Q: What does r2SCAN meta-GGA give for ZrTaP (space group Pnma, No. 62)?
A: The unscreened Drude plasma energy is 3.30 eV, the smallest principal Drude plasma energy ħω_p is 3.04 eV, the lowest plasmon frequency is 20.19 eV, the αs (opaque sample) is 44 %, the T_lum (film thickness 10 nm) is 20 % and the hyperbolic spectral bandwidth Δ(ħω) is 0.00 eV.